Calculated properties

According to PBEsol, Cs2K2OAt2 (space group I4/mmm) has a formation energy per atom of -1.4 eV atom⁻¹.
At the r²SCAN level, B3PAsSb (space group Cm) shows a formation energy per atom of 0.0 eV atom⁻¹.
According to r²SCAN, Hf2IrCu (space group Fm-3m) has a formation energy per atom of -0.6 eV atom⁻¹.
According to r²SCAN, BaCuZnAl (space group R3m) has a formation energy per atom of -0.3 eV atom⁻¹.
According to SG4, TiW5 (space group P-3m1) has a formation energy per atom of -0.1 eV atom⁻¹.
At the PBEsol level, LaYAuPd (space group F-43m) shows a formation energy per atom of -0.8 eV atom⁻¹.
At the r²SCAN level, K2Li2TeSe (space group Pmc21) shows a formation energy per atom of -1.3 eV atom⁻¹.
According to r²SCAN, MgPt2Cd (space group I4/mmm) has a formation energy per atom of -0.7 eV atom⁻¹.
According to HSE06, Li2CsCl3 (space group Immm) has a formation energy per atom of -2.0 eV atom⁻¹.
At the RPA@r2SCAN level, InB3P2As2 (space group P3m1) shows a formation energy per atom of -0.2 eV atom⁻¹.
At the r²SCAN level, Ti2TaAl (space group Fm-3m) shows a formation energy per atom of -0.2 eV atom⁻¹.
At the optPBE-vdW level, MgCdSeTe (space group I212121) shows a formation energy per atom of -0.8 eV atom⁻¹.
According to WC, LiBeAs (space group P63/mmc) has a formation energy per atom of 0.0 eV atom⁻¹.
At the SCAN level, HfAgCuIn (space group F-43m) shows a formation energy per atom of -0.1 eV atom⁻¹.
According to WC, La2CuGeAl6 (space group P4mm) has a formation energy per atom of -0.5 eV atom⁻¹.
According to HSE06, Sc3SiN (space group P4/mbm) has a formation energy per atom of -1.2 eV atom⁻¹.
According to r²SCAN, AlBNP (space group Pmm2) has a formation energy per atom of -0.4 eV atom⁻¹.
At the MACE-MPA-0 (machine-learned potential) level, LiMg2AlO4 (space group I-42m) shows a formation energy per atom of -2.8 eV atom⁻¹.
According to PBEsol, K2ScSbTe2S2 (space group P2/m) has a formation energy per atom of -1.0 eV atom⁻¹.
At the PET-MAD-S 1.6+D3(BJ) (machine-learned potential) level, CdMgZnSSe2 (space group Cc) shows a formation energy per atom of -1.1 eV atom⁻¹.
At the r2SCAN+D3(BJ) level, NbCdCl4 (space group C2/m) shows a formation energy per atom of -1.2 eV atom⁻¹.
At the rVV10 level, TaZr2S5Se (space group P3m1) shows a formation energy per atom of -1.3 eV atom⁻¹.
According to r²SCAN, La2Ni2I (space group P-6m2) has a formation energy per atom of -0.8 eV atom⁻¹.
At the r²SCAN level, AuCu2 (space group C2/m) shows a formation energy per atom of 0.0 eV atom⁻¹.
At the optB88-vdW level, Ni2In-type MnPtGa shows a formation energy per atom of -0.4 eV atom⁻¹.
At the LDA level, Al2NP (space group R3m) shows a formation energy per atom of -0.8 eV atom⁻¹.
At the HSE06 level, Mg2Cd2Se2TeS (space group P1) shows a formation energy per atom of -1.0 eV atom⁻¹.
At the LDA level, NaLiCuPS4 (space group I-4) shows a formation energy per atom of -0.8 eV atom⁻¹.
According to LDA, GaAlNSb (space group Pmc21) (remark: doubtful: it includes the strain energy of another functional's geometry) has a formation energy per atom of -0.4 eV atom⁻¹.
According to PET-MAD-S 1.6 (machine-learned potential), ScHfN2 (space group R-3m) has a formation energy per atom of -2.1 eV atom⁻¹.
According to PET-MAD-S 1.6 (machine-learned potential), NbMoW (space group Imma) has a formation energy per atom of 0.0 eV atom⁻¹.
According to PBEsol, Cd2AsP3 (space group C2) has a formation energy per atom of -0.1 eV atom⁻¹.